First-principles data

r²SCAN run on Ca₈Ga₁₂O₂₅(O₂) (No. 38), (011) facet finished: E_surf = 1.1 J m-2
r²SCAN run on ordered Ta₀.₇₅Nb₀.₂₅As (No. 25), (103) facet finished: E_surf = 1.9 J m-2
r²SCAN run on Dy₂W₃O₁₂ (No. 167), (011̄2) facet finished: E_surf = 0.4 J m-2
RPBE run on Ta4Ni25 (I-43m), (100) surface, no spin finished: E_surf = 1.8 J m-2
r²SCAN+rVV10 run on Cs₃Ga₆Ge₇As₄ (No. 216), (111) facet finished: E_surf = 0.5 J m-2
r²SCAN run on KTl₃Cr₂V₂Cl₁₀F₂ (No. 1), (102̄) facet (remark: perhaps lowered by a distortion) finished: E_surf = 0.5 J m-2
r²SCAN+rVV10 run on 4H polytype of InAs, (101̄6) facet finished: E_surf = 0.8 J m-2 [experiment: InAs (F-43m): surface energy = 0.43 J/m² (single crystal, (110) face, indentation)]
r²SCAN run on Mg₆Se₅S (No. 12), (101̄) facet finished: E_surf = 0.4 J m-2
r²SCAN run on Fe₂Co (No. 164), (011̄3) facet finished: E_surf = 2.7 J m-2
r²SCAN run on In₂Zr₆P₃S₆ (No. 155), (0001) facet finished: E_surf = 0.1 J m-2
r²SCAN run on Rb₃BiS₃ (No. 198), (100) facet finished: E_surf = 0.2 J m-2
r²SCAN run on WMoC (No. 14), (112̄) facet finished: E_surf = 2.9 J m-2
r²SCAN+rVV10 run on BaPd₂Bi₂ (No. 11), (010) facet finished: E_surf = 0.8 J m-2
r²SCAN run on CeHfO₄ (No. 88), (001) facet finished: E_surf = 1.3 J m-2
r²SCAN run on Ba₆Ti₃Te₂O₁₈ (No. 44), (010) facet finished: E_surf = 0.8 J m-2
r²SCAN run on Lu₂Zn₄HfO₄S₅ (No. 21), (100) facet (remark: may be polar) finished: E_surf = 2.1 J m-2
r²SCAN run on Ta₃Re₂ (No. 139), (112) facet finished: E_surf = 3.5 J m-2
r²SCAN run on RhIrP (No. 131), (111) facet finished: E_surf = 2.1 J m-2
r²SCAN run on MnFe₅Si₄ (No. 12), (001) facet finished: E_surf = 2.1 J m-2
r²SCAN run on WGa₂ (No. 63), (010) facet finished: E_surf = 1.5 J m-2
r²SCAN run on CrTi₂N₃ (No. 129), (111) facet finished: E_surf = 1.7 J m-2
r²SCAN run on Lu3Ru4Ge13 (Pm-3n), (211) surface finished: E_surf = 1.3 J m-2
r²SCAN+rVV10 run on Rh₂In₃ (No. 139), (001) facet finished: E_surf = 1.0 J m-2
r²SCAN run on HfSn2O6 (Pmmm), (101) surface finished: E_surf = 1.8 J m-2
r²SCAN run on Tm₂RuAl (No. 123), (110) facet finished: E_surf = 1.5 J m-2
r²SCAN run on Ga4AsP3 (P-43m), (100) surface finished: E_surf = 1.1 J m-2
r²SCAN run on Nb2PSe2 (P21/m), (100) surface finished: E_surf = 0.5 J m-2
r²SCAN run on RePt₂ (No. 71), (015) facet finished: E_surf = 2.4 J m-2
r²SCAN run on PdSn₂ (No. 140), (112) facet finished: E_surf = 0.5 J m-2
r²SCAN run on Co₃Be₂Al (No. 164), (112̄2) facet, no spin finished: E_surf = 3.1 J m-2
r²SCAN run on TiCoGa4Ge (P4/mmm), (100) surface, no spin finished: E_surf = 0.8 J m-2
r²SCAN run on La₃S₂F₂ (No. 166), (0001) facet finished: E_surf = 0.5 J m-2